LiGe3SbTe5 (R3m) was studied in the study of doping limits (r²SCAN+rVV10, against HSE06's band edges), where its n-type doping limit below the conduction band minimum equals 0.95 eV and its p-type Fermi-level pinning energy above the valence-band maximum equals 0.21 eV.
BaSnTeO<sub>6</sub> (P312) was studied in the study of doping limits (r²SCAN, against HSE06's band edges), where its n-type doping limit below the conduction band minimum equals 0.21 eV and its p-type Fermi-level pinning energy above the valence-band maximum equals 1.91 eV.
Within the study of doping limits (r²SCAN, against HSE06's band edges), dysprosium hafnium oxide (Dy<sub>2</sub>HfO<sub>5</sub>) (Cmcm) is found to have an n-type doping limit below the conduction band minimum of 0.47 eV and a p-type Fermi-level pinning energy above the valence-band maximum of 1.96 eV.
orthorhombic KNbO<sub>3</sub> was studied in the study of doping limits (r²SCAN, against HSE06's band edges), where its n-type doping limit below the conduction band minimum equals -1.09 eV and its p-type Fermi-level pinning energy above the valence-band maximum equals 1.17 eV.
CsBaPS<sub>4</sub> (Pnma) was studied in the study of doping limits (r²SCAN, against HSE06's band edges), where its n-type doping limit below the conduction band minimum equals 0.98 eV and its p-type Fermi-level pinning energy above the valence-band maximum equals 0.11 eV.
ordered Cd<sub>0.8</sub>Zn<sub>0.2</sub>S (R3m) was studied in the study of doping limits (r²SCAN, against HSE06's band edges), where its n-type doping limit below the conduction band minimum equals -0.54 eV and its p-type Fermi-level pinning energy above the valence-band maximum equals 0.00 eV.
Ag2CdGeS4 (Pmn21) was studied in the study of doping limits (r²SCAN, against HSE06's band edges), where its n-type doping limit below the conduction band minimum equals 0.36 eV and its p-type Fermi-level pinning energy above the valence-band maximum equals 0.21 eV.
In6S7 (P21/m) was studied in the study of doping limits (r²SCAN+rVV10, against HSE06's band edges), where its n-type doping limit below the conduction band minimum equals 0.426 eV and its p-type Fermi-level pinning energy above the valence-band maximum equals 0.02 eV.
Within the study of doping limits (r²SCAN+rVV10, against HSE06's band edges), ordered LiTe<sub>0.5</sub>S<sub>1.5</sub> (P2<sub>1</sub>/c) is found to have an n-type doping limit below the conduction band minimum of -0.02 eV, a p-type Fermi-level pinning energy above the valence-band maximum of 0.15 eV and a lower of the n-type and p-type doping limits of -0.02 eV.
Within the study of doping limits (r²SCAN, against HSE06's band edges), Li<sub>2</sub>BaSiSe<sub>4</sub> (I-42m) is found to have an n-type doping limit below the conduction band minimum of 0.786 eV and a p-type Fermi-level pinning energy above the valence-band maximum of -0.18 eV.
Ca3AlSb3 (Pnma) was studied in the study of doping limits (r²SCAN+rVV10, against HSE06's band edges), where its n-type doping limit below the conduction band minimum equals -0.179 eV and its p-type Fermi-level pinning energy above the valence-band maximum equals -0.34 eV.
Within the study of doping limits (r²SCAN, against HSE06's band edges), Fe3Al2Si3 (P-1) is found to have an n-type doping limit below the conduction band minimum of 0.545 eV and a p-type Fermi-level pinning energy above the valence-band maximum of -0.02 eV.